## hexagonal NaNbSe2 (space group P63/mmc)
r²SCAN results
density: 5.57 g/cm³
energy above competing phases: -31 meV/atom
cohesive energy: 4.34 eV/atom